Compound & Symmetry & System & Method & Result \\
\hline
Mn$_{3}$NiLa$_{2}$Ca$_{6}$Ge$_{4}$O$_{24}$ & R-3, no. 148 & transition: Curie & r2SCAN fit to orders & Curie temperature T$_{C}$ in the mean-field approximation (energy-mapping method) 217 K; Curie–Weiss temperature Θ$_{CW}$ from exchange parameters fitted to magnetic orderings 170 K; magnon band width W$_{mag}$ (fit to spin configurations) 160 meV; spin-wave stiffness constant from a fit to the energies of magnetic configurations 33 meV Å² \\
Cr$_{7}$AlO$_{12}$ & P3, no. 143 & transition: Curie & r2SCAN+U fit to orders & Curie temperature T$_{C}$ in the mean-field approximation (energy-mapping method) 885 K; Curie–Weiss temperature Θ$_{CW}$ from exchange parameters fitted to magnetic orderings -384 K \\